Computed values

Q: What does HSE06 give for a (10$\bar{1}$0)-oriented surface of Ba$_{12}$Cl$_{5}$F$_{19}$ (P$\bar{6}$2m) (F-terminated, with Ba beneath, from the bulk band edges)?
A: The electron affinity χ is -0.32 eV.

Q: What does HSE06 give for a (101)-oriented surface of WSrBa$_{2}$O$_{6}$ (I4/m) (terminated by a half-occupied layer of Sr, with O beneath, from the bulk band edges)?
A: The electron affinity χ is -0.47 eV.